Calculated properties

We ran LDA on perovskite SrTiO3 with 1 Zr for Ti in 4 formula units ((001) film clamped to the lattice of LaNiO3, space group P4, pseudocubic axes a ≤ b) (remark: the same calculation in PBEsol on the r2SCAN+rVV10 structure missed its lab check; for one orientation of the dopants) and found that its optical permittivity along a is 5.78, its optical permittivity along b is 5.78 and its optical permittivity along c is 5.34.